Zn2GaSe3Br (P1, triclinic) was studied in r2SCAN+rVV10, where its computed direct gap Eg^dir equals 1.97 eV.
MgZn4Cl10 (R-3m, rhombohedral) was studied in r2SCAN+rVV10, where its computed direct gap Eg^dir equals 5.04 eV.